We ran HSE06 on a complex of H at an interstitial site and a Li-on-Ga substitution in GaN (charge +1, spin 1, about Cs symmetry, nucleus: Li with 4 N at 1.91 to 2.25 Å, 1 H at 2.01 Å and 3 Ga at 2.55 to 2.59 Å, part of the defect, 2.05 Å from the atom with the most spin) and found that its principal ⁷Li hyperfine value (smallest in size) is 4.65 MHz, its principal ⁷Li hyperfine value (middle in size) is 8.56 MHz and its principal ⁷Li hyperfine value (largest in size) is 13.4 MHz. We ran HSE06 on a complex of a Li-on-Mg substitution and a Ga-on-Mg substitution in MgO (charge -1, spin 1/2, about C2v symmetry, nucleus: Li with 6 O at 2.10 to 2.21 Å, part of the defect, 2.9 Å from the atom with the most spin) (remark: this charge is never the stable one) and found that its principal ⁷Li hyperfine value (smallest in size) is 0.07 MHz, its principal ⁷Li hyperfine value (middle in size) is 0.56 MHz and its principal ⁷Li hyperfine value (largest in size) is 1.93 MHz.